WTaSi4, (010) film, thickness ≈ 8 Å, indexed as {001} in the underlying tetragonal cell, As substituted for the outermost Si | DFT (r2SCAN) (remark: doubtful) | near-Fermi-level density of states (DOS, window half-width ≈ 0.2 eV): 0.401 states/eV per atom
Ag2CuSn in Pmm2 | WC | near-Fermi-level density of states (DOS, window half-width ≈ 0.4 eV): 0.269 states/eV per atom
monoclinic TiZrSi4 in Pm, monoclinic | DFT (PBE) | near-Fermi-level density of states (DOS, window half-width ≈ 0.4 eV): 0.270 states/eV per atom
orthorhombic Ni8Hf2AsP3 in Amm2, orthorhombic | DFT (r2SCAN) | average distance from P to its 6 nearest neighbors: 2.244 Å
PtNiGe2 in Pmc21, (010) surface, 17.9 Å film | DFT (PBEsol) | WF: 4.80 eV
(10-10)-oriented trigonal CrVSe2 surface in P-3m1, trigonal, film thickness 12.6 Å | SevenNet-0 (machine-learned potential) (remark: not the ground state) | E_surf: 0.28 J/m^2
rhombohedral ZrHfCN in R3m, rhombohedral | DFT (PBE) | unit-cell parameter a: 3.271 Å | unit-cell edge length c: 16.06 Å
orthorhombic V2Nb2CN3 in Imm2, orthorhombic, neutral Nb antisite on the vanadium site (Nb_V), 32-atom supercell | DFT (r2SCAN) (remark: doubtful) | near-Fermi-level density of states (DOS, window half-width ≈ 0.4 eV): 0.408 states/eV per atom
IrRu, (0001) film, thickness ≈ 9 Å, indexed as {0001} in the underlying hexagonal cell, Ag substituted for the outermost Ir | DFT (PBEsol) | WF: 4.64 eV
(11-20)-oriented rhombohedral K2ClBr surface in R-3m, rhombohedral, film thickness 4.4 Å | DFT (PBE) | valence band maximum below the vacuum level: 5.78 eV
(010)-oriented orthorhombic SnTiPb2O6 surface in Amm2, orthorhombic, film thickness 12.0 Å | DFT (PBE) | electron affinity χ: 3.25 eV
In3Ni2, (0001) film, around 11 angstroms thick, outermost indium swapped out for silver | rVV10 | WF: 4.32 eV
(100)-oriented orthorhombic NiCoFe surface in Imm2, orthorhombic, film thickness 3.7 Å | DFT (PBE) | magnetization M: 1.80 μB/atom
InYAl2N4 in P3m1, (11-20) surface, 8.5 Å film | DFT (PBE) | E_surf: 0.91 J/m^2
orthorhombic InSc5Y2N8 in Cmmm, orthorhombic | PET-OMat-S (machine-learned potential) | K0: 176 GPa
rhombohedral Ge3Si in R3m, rhombohedral | DFT (PBEsol) | E_f: 0.02 eV atom⁻¹